First-principles data

anti-ThCr2Si2-type Ce$_{2}$BiO$_{2}$ by revPBE+D3(BJ) => net magnetic moment 0.4 μB per atom